[RPBE-D3//r²SCAN+rVV10] (benzene)(1,3-cyclohexadiene)ruthenium adsorbed on dried amorphous SiO2, with strained, exposed Si and 1.4 free OH per nm², molecular adsorption, coverage 0.69 nm⁻² (remark: the same calculation in r2SCAN+rVV10 missed its lab check; one small patch, and a learned potential made the glass; the surface is metastable, as it has a lower form): E_ads (negative for stable adsorption) = -0.99 eV
[binary-encounter-Bethe (BEB) theory on Hartree-Fock orbitals with an ωB97M-V threshold] gaseous Al(acac), name: (acetylacetonato)aluminium (remark: not checked against measurements): ionization rate constant K_iz for Maxwellian electrons at T_e = 2 eV = 1.3e-15 m³/s, ionization rate constant K_iz for Maxwellian electrons at T_e = 3 eV = 6.5e-15 m³/s, ionization rate constant K_iz for Maxwellian electrons at T_e = 5 eV = 3e-14 m³/s, ionization rate constant K_iz for Maxwellian electrons at T_e = 10 eV = 1.3e-13 m³/s
[RPBE] Al [Fm-3m], Nb migration by the vacancy mechanism, path: the lowest for long-range travel, on Al's site, paired with a vacancy of Al (remark: the same calculation in PBEsol missed its lab check): migration volume (positive if pressure raises the barrier) = 1.0 Å3, minimum ∂E_m/∂ε_biax over orientations, (111) plane, tensile strain positive = -19 meV/%, maximum ∂E_m/∂ε_biax over orientations, (111) plane, tensile strain positive = 9 meV/%, lower limit over orientations of the slope of hopping barrier versus tensile strain, uniaxial loading along [100] = -85 meV/%, maximum strain derivative of the migration barrier over orientations, uniaxial stress along [100] (tensile strain positive) = 40 meV/%
[r²SCAN+rVV10] 2H-WS2, Zn_i (remark: the spin is unsure; a lower state may be missing): no. of unpaired e⁻ (charge +2) = 0.0, no. of unpaired e⁻ (charge +1) = 1, no. of unpaired e⁻ (charge 0) = 0.0, m_loc(Zn), q = +1, PAW-sphere projection = 0.16 Bohr magnetons
[rev-vdW-DF2] Pt_3 supported on non-terminated Ge(100) with a p(2×2) buckled-dimer structure, lowest-energy configuration found, surface reaction allowed (remark: the same calculation in r2SCAN+rVV10 missed its lab check; an atom lies within the surface; it reacts with the surface, and a lower structure may well be missing; the program warned about an electronic state): average binding energy per atom of the supported cluster, free-atom reference (positive = bound) = 5.87 eV
[RPBE on rescaled r²SCAN geometries] Cu [Fm-3m], free-standing 0.72 nm thick (100) film, 4 atomic layers, with 7.8 F atoms/nm² adsorbed in an ordered layer on the top face, 300 K, current along [011] (remark: not checked against measurements): ballistic Landauer conductance per unit width at μ − E_F = -0.2 eV = 7.19 G₀/nm, ballistic Landauer conductance per unit width at μ − E_F = -0.1 eV = 6.67 G₀/nm, ballistic Landauer conductance per unit width at μ − E_F = +0.1 eV = 5.05 G₀/nm, ballistic Landauer conductance per unit width at μ − E_F = +0.2 eV = 4.62 G₀/nm
[transition-state theory with Eckart tunneling on r²SCAN-D4//ωB97X-D3(BJ)] gas-phase reaction Ru(C2H5)Cp(CO)2 + cyclo[OSiH2OSiH2] → Ru(OSiH2OSiH2CH2CH3)Cp(CO)2, second reactant: a molecular model of a siloxane ring of two Si; surface modeled: silica (remark: not checked against measurements; part of the path wasn't followed, so the barrier may be higher): log10 rate constant (cm3 molecule-1 s-1, 100 °C, high-P limit) = -41.5, log10 rate constant (cm3 molecule-1 s-1, 200 °C, high-P limit) = -35.9, log10 rate constant (cm3 molecule-1 s-1, 300 °C, high-P limit) = -32.3, log10 rate constant (cm3 molecule-1 s-1, 400 °C, high-P limit) = -29.7
[HSE06 (partly with r²SCAN force constants) + T-matrix and Boltzmann transport] diamond (C), Si_i, defect charge -1, spin moment 1 μ_B, phonon-electron scattering not included (remark: the same calculation in r2SCAN missed its lab check on dopants that give free carriers; leaves out scattering by the defect's spin or reorientation; from a small supercell, whose images affect the defect strongly): defect concentration giving Δκ_L/κ_L,0 = −10% at 300 K = 1.2e+18 cm^-3, defect concentration giving Δκ_L/κ_L,0 = −50% at 300 K = 1.7e+19 cm^-3